compound & symmetry & method & result \\
\hline
Ta$_{2}$Mo$_{3}$B$_{4}$ & Immm & PBE & density 11.16 g/cm³; energy above competing phases 47 meV/atom; cohesive energy 7.27 eV/atom; states at Fermi level 0.46 per eV per atom \\
PaVF6 & Fm-3m & r²SCAN+U & formation energy -3.7 eV per atom \\